DFT results

a-InGaZnO<sub>4</sub>, Zn atom (bonded to 3 O; to 4 O without the defect; 1.96 Å from the defect) at an O vacancy (charge 0; the missing O was bonded to 2 In, 1 Ga and 1 Zn; nearest metals In at 1.9 Å, Zn at 2.0 Å, Ga at 2.0 Å, In at 2.1 Å and Zn at 3.3 Å) / HSE06 on r²SCAN geometries (remark: such values missed their lab check; a learned potential made the glass) / ⁶⁷Zn quadrupole coupling C_Q (eQV_zz/h) 29.6 MHz
amorphous indium zinc oxide with an atomic In:Zn ratio of 1:3, Zn atom (bonded to 4 O; 3.50 Å from the defect) at interstitial H (charge +1; as a hydroxyl; nearest metals Zn at 2.3 Å, Zn at 2.4 Å, Zn at 2.4 Å, Zn at 2.6 Å and Zn at 2.6 Å) / HSE06 on r²SCAN geometries (remark: such values missed their lab check; a learned potential made the glass) / ⁶⁷Zn quadrupole coupling C_Q (eQV_zz/h) -20.2 MHz
amorphous indium gallium zinc oxide with an atomic ratio of In:Ga:Zn = 1:3:6, Zn atom (bonded to 4 O; 1.87 Å from the defect) at an O vacancy (charge +2; the missing O was bonded to 1 Ga and 2 Zn; nearest metals Zn at 1.9 Å, Ga at 2.4 Å, Zn at 2.5 Å, Ga at 2.8 Å and Zn at 3.6 Å) / HSE06 on r²SCAN geometries (remark: such values missed their lab check; a learned potential made the glass) / ⁶⁷Zn quadrupole coupling C_Q (eQV_zz/h) -11.2 MHz
amorphous indium zinc oxide with an atomic In:Zn ratio of 1:5, Zn atom (bonded to 4 O at 2.01 to 2.04 Å), quenched, defect-free, sample ID 1 / r2SCAN (remark: such values missed their lab check; a learned potential made the glass) / ⁶⁷Zn quadrupole coupling C_Q (eQV_zz/h) -14.7 MHz / asymmetry η<sub>Q</sub> of the quadrupole coupling tensor 0.15